Simulation summary

crystal	space group	case	measured	functional	remark	result
BaO$_{6}$PbTi$_{2}$	P4/mmm	-	-	PBEsol	doubtful	m$_{h}$* (harmonic average over directions) 1.422 m₀
SSeV	P$\bar{6}$m2	-2% biaxial strain in the (0001) plane	-	LDA (VWN)	-	net spin moment 0.0 μ_B/atom
Al$_{3}$CuTi$_{2}$	Cm	+0.75% biaxial strain in the (010) plane	-	MACE-MPA-0 (machine-learned potential)	-	V/N 15 Å³/atom
Mo$_{2}$S$_{3}$Se	P3m1	-	-	GFN1-xTB (tight binding)	doubtful: it relaxed to a cell whose proportions differ from the given one's by over 8%	V/N 18 Å³/atom
C$_{3}$HfNb$_{2}$	C2/m	-	-	PBE	-	density 9.511 g/cc; mean nearest-neighbour (NN) spacing 2.255 Å; cell parameter a 5.549 Å; b 9.612 Å; lattice parameter c 5.559 Å; angle between the a and c axes of the conventional cell 109.4 degrees
TaRuN2	P63/mmc	on the lattice of MoRuN2	-	PBEsol	-	electronic DOS in a window of about ±0.2 eV centered on the Fermi energy 0.715 states/eV per atom
CGe$_{5}$Si$_{6}$	P3m1	at 4 GPa	-	GFN1-xTB (tight binding)	-	V/N 20 Å³/atom
MoSi$_{6}$W$_{2}$	C222	-	-	PET-OMat-S (machine-learned potential)	-	isotropic shear modulus μ (Hill approximation) 128.0 GPa; Young's modulus E in the Hill approximation 318.6 GPa; ν$_{VRH}$ 0.244; longitudinal sound velocity v$_{l}$ (polycrystalline) 6.636 km s⁻¹; polycrystalline transverse sound velocity 3.861 km s⁻¹; Debye temperature (elastic) 534.5 K
NbO$_{8}$TiV$_{2}$	Immm	+1.5% shear strain between [100] and [001]	-	PBEsol	-	electronic DOS in a window of about ±0.4 eV centered on the Fermi energy 0.468 states/eV per atom; degree of spin polarisation around E$_{F}$ 85.83 %; largest local magnetic moment (spin contribution) 1.028 μ_B; energy difference ΔE with respect to the unstrained lattice 0.768 meV/atom; τ$_{shear}$ 1.583 GPa
magnesium germanium nitride	P2$_{1}$/c	-	-	revTPSS	-	V/N 12 Å³/atom
MoSe$_{4}$W	-	sheet, +2.4% uniaxial strain along a shortest lattice vector, other dimensions held	-	Stillinger-Weber (force field)	-	energy difference ΔE with respect to the unstrained lattice 6.477 meV/atom; σ$_{2D}$ (uniaxial, tensile positive) 2.719 N/m
KCu4Se3	P4/mmm	-	a = 4.019, c = 9.72 Å	PBEsol	-	density 5.851 g/cc; mean nearest-neighbour (NN) spacing 2.538 Å; cell parameter a 3.932 Å; lattice parameter c 9.734 Å; mean radius of the first coordination shell around the selenium site 2.460 Å
AgCuHgI$_{4}$	P222	+1% biaxial strain in the (001) plane	-	PET-MAD-S 1.6 (machine-learned potential)	-	energy difference ΔE with respect to the unstrained lattice 0.485 meV/atom; mean in-plane stress σ$_{∥}$ (positive = tensile) 0.218 GPa
HfPtSe$_{4}$	C2/m	-1% biaxial strain in the (100) plane	-	vdW-DF-C09	-	energy difference ΔE with respect to the unstrained lattice 1.657 meV/atom; mean in-plane stress σ$_{∥}$ (positive = tensile) -1.147 GPa
BiF$_{6}$Zn	R$\bar{3}$	+1.2% uniaxial strain along [0001]	-	PBEsol	-	electronic DOS in a window of about ±0.2 eV centered on the Fermi energy 0.246 states/eV per atom; energy difference ΔE with respect to the unstrained lattice 0.484 meV/atom; σ$_{uniaxial}$ (tensile > 0) 0.397 GPa
Mo$_{3}$N$_{4}$W	P3m1	+1.6% biaxial strain in the (0001) plane	-	LDA	-	cell parameter a 2.863 Å; lattice parameter c 22.34 Å; density 11.05 g/cc; mean nearest-neighbour (NN) spacing 2.145 Å; min. W–1NN distance 2.121 Å; longest W–neighbour distance in the first coordination sphere 2.189 Å